Compound, Symmetry, System, Method, Remark, Hole mass (harmonic mean over directions) [m_e]
KBaHfBiO6, F-43m, at 12 GPa, PBEsol+D3(BJ)-ATM, doubtful, 1.268